crystal, symmetry, case, functional, remark, result
wurtzite gallium mononitride, -, "N vacancy next to Ga-site Mn, net magnetization 3 μB (q = +2), 4 μB (q = +1)", HISS, "a lower electronic state was found; such barriers missed their lab check, and real ones can be far lower", Marcus capture barrier (electron capture at charge +2) 2.16 eV; classical capture barrier from the configuration-coordinate curves (hole capture at charge +1) 0.00 eV; Marcus capture barrier (hole capture at charge +1) 0.00 eV
beta-Ga2O3, C2/m, "Se on O's site, on the O site with 3 Ga neighbours at a mean 1.91 Å, net spin 0 μB at charge +4 and 1 μB at charge +3, in a metastable form at charge +4", HISS, "it has rearranged away from the named sites; a lower electronic state was found; one charge is never the lowest (negative U); the carrier changes its orbital on the way; such barriers missed their lab check, and real ones can be far lower", Marcus capture barrier (electron capture at charge +4) 0.04 eV